| Formula | Space group | Case | Method | Remark | Energy of substitution [eV] |
|---|---|---|---|---|---|
| orthorhombic ordered InAs$_{0.75}$Sb$_{0.25}$ | Pmm2, orthorhombic | Sn on the As site (site 2 of 2), 1 in 12 | DFT-LDA | doubtful: it includes the strain energy of another functional's geometry | 1.06 |
| Pd | - | Ag substitutional, 1 in 27 | r²SCAN | - | -0.09 |
| monoclinic Ga$_{3}$Al$_{2}$N$_{4}$P | Cm, monoclinic | Ge on the Ga site (next to 4 N), 1 in 9 | GGA-PBEsol | - | 2.00 |
| triclinic La$_{6}$IrP$_{2}$Se$_{3}$ | P$\bar{1}$, triclinic | Cl on the Se site (site 2 of 2), 1 in 9 | HSE | - | 0.58 |